formula, system, functional, remark, result
unsupported 6-cation-layer Hf0.5Zr0.5O2 (001) slab cleaved from the tetragonal P42/nmc phase, "Miller indices referred to a 3.6 × 3.6 × 5.2 Å cell, alternating Hf and Zr planes, 1 H2O adsorbed per 26 Å² cell on each surface", HSE06 on r2SCAN+rVV10 geometries, not checked against measurements, energy of the parent bulk crystal relative to the bulk monoclinic (P21/c) phase 124.3 meV per cation
vacuum-separated HfO2 (111) slab containing 6 cation planes and constructed from the non-centrosymmetric orthorhombic structure (space group Pca2_1), "without surface passivation, polar axis along [001]", r2SCAN+rVV10, not checked against measurements, energy of the parent bulk crystal relative to the bulk monoclinic (P21/c) phase 44.8 meV per cation; vacuum level (VL) offset of the +P face with respect to the −P face -2.71 eV
vacuum-separated ZrO2 (111) slab containing 5 cation planes and constructed from the non-centrosymmetric orthorhombic structure (space group Pca2_1), "c-axis polarization, NH-for-O substitution on both sides of the slab (2 per side, cell area 46 Å²)", r2SCAN+rVV10, not checked against measurements, energy of the parent bulk crystal relative to the bulk monoclinic (P21/c) phase 34.8 meV per cation